monoclinic HfO2, Sn_Hf–N_i, charge 0, spin 1/2, about C1 symmetry, nucleus: O with 1 N at 1.32 Å and 2 Hf at 2.15 to 2.48 Å, part of the defect, 1.32 Å from the atom with the most spin; r2SCAN on HSE06 geometries; ¹⁷O quadrupole coupling constant: -9.96 MHz; net spin within the atom's Voronoi cell: 0.353 electrons
α-Al2O3, N_O–Zn_Al, charge +1, spin 1/2, about C1 symmetry, nucleus: O with 1 N at 1.42 Å, 1 Zn at 1.97 Å and 2 Al at 1.99 to 2.16 Å, 1.42 Å from the atom with the most spin; r2SCAN on HSE06 geometries (remark: this charge is never the stable one); ¹⁷O quadrupole coupling constant: -12.5 MHz; net spin within the atom's Voronoi cell: 0.115 electrons